We ran ωB97M-V//PBE0-D3(BJ) on gaseous Cr(CO)4 and found that its energy of the quintet relative to the singlet is 30.6 kJ/mol.

We ran r2SCAN-D4//PBE0-D3(BJ) on gaseous [MoEt4]2 (remark: a ground state's spin is unsure) and found that its energy of the quintet relative to the singlet is 0.2 kJ/mol.

When gaseous RuCl4 is calculated with ωB97M-V//PBE0-D3(BJ) (remark: a ground state's spin is unsure), the energy of the quintet relative to the singlet is 29.4 kJ/mol and the energy of the triplet relative to the singlet is 32.7 kJ/mol.